At the rev-vdW-DF2 level, NbF5 on Si-terminated NbSi2(10-12) shows a shortest bond from adsorbate Nb to surface Si of 2.70 Å, a shortest bond from adsorbate Nb to surface Nb of 2.92 Å, a shortest bond from adsorbate F to surface Si of 1.71 Å, a shortest bond from adsorbate F to surface Nb of 2.29 Å and a longest Nb-F bond length within the adsorbate of 2.40 Å.